Calculated properties

| crystal | space group | case | theory | remark | result |
|---|---|---|---|---|---|
| magnesium niobium fluoride (MgNbF6) | C2/m | (0 2 1) slab, terminated by a half layer of F over a half layer of Mg, F, a half layer of F and Nb | r2SCAN meta-GGA | - | ESS − EV (filled surface states) 0.24 eV; depth of empty surface states below the conduction band minimum 0.20 eV; half the trace of the surface stress tensor (tensile positive) 0.2 N/m |
| Na2Te | Fm-3m | (331) surface, ending in Na over Te | r2SCAN+rVV10 | - | ESS − EV (filled surface states) 0.14 eV; half the trace of the surface stress tensor (tensile positive) 0.1 N/m |
| barium bismuth indium sulfide (Ba2BiInS5) | Cmc21 | (0 1 0) slab, terminated by S over S | r2SCAN+rVV10 | - | ESS − EV (filled surface states) 0.31 eV; half the trace of the surface stress tensor (tensile positive) 0.3 N/m |
| barium holmium indium selenide (Ba2HoInSe5) | Cmc21 | (0 1 0) slab, terminated by Se over InSe | r2SCAN+rVV10 | 4f levels left out | ESS − EV (filled surface states) 0.62 eV; half the trace of the surface stress tensor (tensile positive) 0.4 N/m |
| K2Mg2Si2O7 | P-31m | (0001) slab, terminated by a half layer of K2O over Si | r2SCAN meta-GGA | - | ESS − EV (filled surface states) 1.31 eV; half the trace of the surface stress tensor (tensile positive) 0.4 N/m |
| K2PO3F | Pnma | (1 0 1) slab, terminated by F over F | r2SCAN meta-GGA | - | ESS − EV (filled surface states) 0.63 eV; depth of empty surface states below the conduction band minimum 0.37 eV; half the trace of the surface stress tensor (tensile positive) -0.1 N/m |
| MgNH | P6/m | (11-20) surface, ending in 2 H over MgNH | r2SCAN meta-GGA | - | ESS − EV (filled surface states) 0.87 eV; half the trace of the surface stress tensor (tensile positive) -0.3 N/m |
| ScGa(BO3)2 | R-3 | (01-12) slab, terminated by BO over 2 O | r2SCAN meta-GGA | - | ESS − EV (filled surface states) 0.75 eV; half the trace of the surface stress tensor (tensile positive) 1.1 N/m |
| Ba2La2CoTe2O12 | R-3 | (01-12) surface, ending in LaO over O | r2SCAN+U | - | ESS − EV (filled surface states) 0.36 eV; depth of empty surface states below the conduction band minimum 0.19 eV; half the trace of the surface stress tensor (tensile positive) 0.3 N/m |
| WOF3 | P212121 | (001) surface, ending in half a plane of F over W, OF, OF, W, 4 F and W | r2SCAN+U | - | ESS − EV (filled surface states) 0.56 eV; half the trace of the surface stress tensor (tensile positive) -0.1 N/m |
| barium copper vanadium sulfide (Ba2Cu3VS6) | C2/c | (1 1 0) slab, terminated by S over S and Ba | r2SCAN meta-GGA | - | ESS − EV (filled surface states) 0.16 eV; half the trace of the surface stress tensor (tensile positive) 0.2 N/m |
| InV2O6 | P-1 | (110) surface, ending in 2 O over 2 O and V2O | r2SCAN+U | - | ESS − EV (filled surface states) 0.17 eV; half the trace of the surface stress tensor (tensile positive) 2.7 N/m |
| magnesium cadmium zinc selenide (Mg2CdZnSe4) | I-42m | (0 0 1) slab, terminated by a half layer of Mg over 2 Se | r2SCAN+rVV10 | - | ESS − EV (filled surface states) 0.74 eV; half the trace of the surface stress tensor (tensile positive) -0.9 N/m |
| CHKN2 | P212121 | (011) surface, ending in H over NH | r2SCAN+rVV10 | - | ESS − EV (filled surface states) 0.35 eV; half the trace of the surface stress tensor (tensile positive) 0.1 N/m |
| gadolinium gallium oxide (Gd3GaO6) | Cmc21 | (0 1 0) slab, terminated by 2 O over O and 3 Gd | r2SCAN meta-GGA | - | ESS − EV (filled surface states) 0.53 eV; depth of empty surface states below the conduction band minimum 0.33 eV; half the trace of the surface stress tensor (tensile positive) 1.9 N/m |
| ZnB2O4 | C2/c | (010) surface, ending in 2 O over Zn and 2 B | r2SCAN meta-GGA | - | ESS − EV (filled surface states) 0.74 eV; depth of empty surface states below the conduction band minimum 0.24 eV; half the trace of the surface stress tensor (tensile positive) 1.8 N/m |
| magnesium chromium oxide (MgCrO4) | C2/m | (1 1 0) slab, terminated by a half layer of O over a half layer of O and Cr | r2SCAN meta-GGA | - | ESS − EV (filled surface states) 0.19 eV; half the trace of the surface stress tensor (tensile positive) 1.5 N/m |
| La3AgSiS7 | P63 | (11-20) slab, terminated by La over S, La and 2 S | r2SCAN meta-GGA | - | ESS − EV (filled surface states) 0.72 eV; depth of empty surface states below the conduction band minimum 0.31 eV; half the trace of the surface stress tensor (tensile positive) 0.4 N/m |
| beta-Mg2P2O7 | C2/m | (11-1) surface, ending in half a plane of O over half a plane of O and P | r2SCAN meta-GGA | - | ESS − EV (filled surface states) 1.30 eV; depth of empty surface states below the conduction band minimum 0.25 eV; half the trace of the surface stress tensor (tensile positive) 2.0 N/m |
| BaSbF5 | Pbcm | (1 0 0) slab, terminated by 2 F over Sb | r2SCAN meta-GGA | - | ESS − EV (filled surface states) 0.11 eV; half the trace of the surface stress tensor (tensile positive) 0.3 N/m |
| Ba2YInTe5 | Cmc21 | (010) surface, ending in Te over Te | r2SCAN+rVV10 | - | ESS − EV (filled surface states) 0.53 eV; half the trace of the surface stress tensor (tensile positive) 0.3 N/m |
| Gd2SiO5 | C2/c | (0 0 1) slab, terminated by Gd over O | r2SCAN meta-GGA | - | ESS − EV (filled surface states) 0.13 eV; depth of empty surface states below the conduction band minimum 0.54 eV; half the trace of the surface stress tensor (tensile positive) 0.2 N/m |
| half-Heusler TiCoSb | - | (1 1 0) slab, terminated by TiCoSb over TiCoSb | r2SCAN meta-GGA | - | ESS − EV (filled surface states) 0.15 eV; depth of empty surface states below the conduction band minimum 0.66 eV; half the trace of the surface stress tensor (tensile positive) 1.4 N/m |
| cavoite (CaV3O7) | - | (1 0 0) slab, terminated by Ca over 2 O, O and 2 V | r2SCAN+U | - | ESS − EV (filled surface states) 0.19 eV; depth of empty surface states below the conduction band minimum 0.69 eV; half the trace of the surface stress tensor (tensile positive) -0.3 N/m |